First-principles data

HSE06 gives SnHg3S4 [P-43m] (+1% biaxial strain in the (001) plane) (remark: doubtful) a CBM effective mass of 0.32 mₑ.
MACE-MPA-0 (machine-learned potential) predicts that Sc2SnSb [Cmcm, No. 63] has an arithmetic mean of the Voigt and Reuss shear moduli of 37.76 GPa, a VRH Young's modulus of 95.28 GPa, a νH of 0.262, a polycrystalline P-wave velocity of 4.588 km/s, a polycrystalline transverse sound velocity of 2.607 km/s and a Debye temperature derived from elastic moduli of 296.3 K.
r²SCAN predicts that CaSiP2O8 [C2/c, No. 15] (-1.2% uniaxial strain parallel to [001]) has an energy difference ΔE with respect to the unstrained lattice of 0.920 meV/atom and a uniaxial stress (tension positive) of -1.809 GPa.
HSE06 gives MgVO3 [Cmcm] a CBM effective mass of 2.09 mₑ.
SOGGA gives HfZr2Co9 [R-3m, No. 166] ((0001)-plane biaxial strain: +2%) a calculated VBM–CBM gap of 0.00 eV.
B3PW91 predicts that TeSe3O [P1, No. 1] (+1.5% uniaxial strain parallel to [010]) has a calculated VBM–CBM gap of 2.16 eV.
LDA predicts that TaB [Cmcm] has a density of states within about 0.2 eV of the Fermi energy of 0.210 states/eV per atom and a mean Fermi speed of 6.643 10⁵ m/s.
r²SCAN gives Hf2CoCu3Al2 [P3m1] (+1.6% uniaxial strain along [11-20]) an average strain perpendicular to the loading direction of -0.419 %.
GGA-PBEsol gives SrAg2SnS3Se [P1, No. 1] (-0.75% uniaxial strain parallel to [010]) an energy difference ΔE with respect to the unstrained lattice of 0.158 meV/atom and a uniaxial stress (tension positive) of -0.251 GPa.
MS-PBEl gives LiLa2O3H [Immm] (+1.5% shear strain between [100] and [010]) a mh* (harmonic average over directions) of 0.973 mₑ.
EAM (force field) predicts that AgCu [P21/m, No. 11] (-0.75% uniaxial strain parallel to [001]) has a volume of 14.5 Å3/atom.
PET-MAD-S 1.6 (machine-learned potential) predicts that InAl2 [P-3m1, No. 164] ((0001)-plane biaxial strain: -1%) has a volume of 19.0 Å3/atom.
GGA-PBEsol predicts that Li3BiS4 [I4/mmm, No. 139] has a volume of 18.3 Å3/atom.
GGA-PBEsol predicts that ordered CaIn0.8Al0.2 [P4/mmm, No. 123] has a density of states within about 0.2 eV of the Fermi energy of 0.452 states/eV per atom, an arithmetic mean of the Voigt and Reuss shear moduli of 23.47 GPa, a VRH Young's modulus of 58.63 GPa, an elastic stiffness constant C11 of 51.90 GPa, an elastic stiffness constant C12 of 33.04 GPa and an elastic stiffness constant C13 of 32.40 GPa.
GGA-PBEsol predicts that SrRhF6 [R-3m, No. 166] has a formation enthalpy of -2.45 eV atom⁻¹.
HISS gives Y2Mn3NiSi4 [P-4m2, No. 115] a density of states within about 0.2 eV of the Fermi energy of 0.296 states/eV per atom and a largest single-site spin moment (m_max) of 4.180 μB.
r²SCAN+rVV10 predicts that Ir3SiO8 [Immm, No. 71] has a volume of 9.9 Å3/atom.
r²SCAN predicts that MgY2SiSe6 [R-3, No. 148] has a volume of 24.7 Å3/atom.
SevenNet-l3i5 (machine-learned potential) predicts that TaCr5 [Cmmm, No. 65] (remark: without LO-TO splitting) has a highest Γ-point phonon frequency of 287 cm-1.
PET-OMat-S+D3(BJ) (machine-learned potential) gives C3H5N5 [P21/c] (at 1 GPa) a lowest zone-centre optic mode frequency (negative when imaginary) of 50.88 cm-1.
HSE06 gives Pb6S2SeTe3 [Pmmm] (+1.5% biaxial strain in the (001) plane, other dimensions held) a calculated VBM–CBM gap of 0.46 eV.
r²SCAN predicts that Pb2VO4 [I4/mmm, No. 139] has a lowest zone-centre optic mode frequency (negative when imaginary) of -70.85 cm-1.
HSE06+D3(BJ) gives C20H17ClN2O4 [P1] (remark: doubtful) a CBM effective mass of 5.29 mₑ.
GGA-PBEsol gives Cu2CdHfSe4 [I-42m, No. 121] a volume of 23.7 Å3/atom.